## monoclinic HfO2 (P21/c), defect pair of tin substituting for hafnium and yttrium substituting for hafnium, charge +1, spin 1, about C1 symmetry, nucleus: Hf with 7 O at 2.01 to 2.34 Å, 3.8 Å from the atom with the most spin
DD-PBE0 on HSE06 geometries results
spin density integrated over the atom's Voronoi cell: -0.016 electrons

## gaseous RuCl2(OH), name: dichloro(hydroxo)ruthenium
G0W0@ωB97X-D3(BJ)//ωB97X-D3(BJ) results
remark: not checked against measurements; a ground state's spin is unsure
binding energy of occupied level 19 counted down from the HOMO, degenerate levels counted once: 18.1 eV
binding energy of occupied level 20 counted down from the HOMO, degenerate levels counted once: 24.8 eV
binding energy of occupied level 21 counted down from the HOMO, degenerate levels counted once: 31.2 eV